PBE predicts that an atomically thin sheet of MoW3S8 has an E_vac − E_VBM of 5.8 eV.
r²SCAN+rVV10 predicts that the (10-10) surface plane of hexagonal TaN (P63/mmc) (5.0 Å slab) (remark: doubtful: it includes the strain energy of another functional's geometry) has a surface energy γ of 2.6 J/m².